Computed values

InGaZnO4 (amorphous, low density, 5.53 g/cm³), In atom (bonded to 6 O; to 5 O without the defect; 3.20 Å from the defect) at interstitial H (charge -1; as a hydroxyl; nearest metals Ga at 2.3 Å, Ga at 2.4 Å, Ga at 3.0 Å, Ga at 3.0 Å and Ga at 3.1 Å) | r2SCAN meta-GGA (remark: such values missed their lab check, which had only other elements; a learned potential made the glass; metals trap two of the electrons, and in HSE06 such forms are almost never as stable as charge +1; includes a lasting rearrangement of the glass) | quadrupole coupling C_Q of ¹¹⁵In: 175 MHz | field-gradient asymmetry η: 0.58